First-principles data

rev-vdW-DF2 gives Ga2ZnSTe2Se (#1) (+1.6% (100) biaxial strain) an E_strain of 3.222 meV/atom and an average in-plane normal stress (+ tensile, − compressive) of 1.010 GPa.

r2SCAN meta-GGA gives ordered RbAgSe0.5Te0.5 (#187) a calculated bandgap of 0.3 eV.

HSE03 gives CsAgAsCl6 (C2) (+1% uniaxial strain along [001]) an atomic volume of 35 Å3/atom.

HSE06 hybrid DFT gives Ag2SiS3 (#9) (uniaxial [010] strain of -3%, laterally clamped) a calculated bandgap of 2.6 eV.

r2SCAN+D3(BJ) predicts that Hf2Zr2Se3S2Te3 (Pm) has a ΔEf of -1.4 eV per atom.

MACE-MPA-0 (machine-learned potential) predicts that Li2Nb2Se3Te (P3m1) has a minimum optical phonon frequency ω_min at the Γ point (imaginary modes negative) of 42.81 1/cm.

r2SCAN meta-GGA predicts that SnGeSeTe (P4mm) (at 1.5 GPa) (remark: doubtful: the cell's symmetry or starting geometry may have kept it from a lower structure) has an atomic volume of 27 Å3/atom.

SCAN predicts that SnAgBaNaTe2S2 (#5) (remark: doubtful: it includes the strain energy of another functional's geometry) has a ΔEf of -1.0 eV per atom.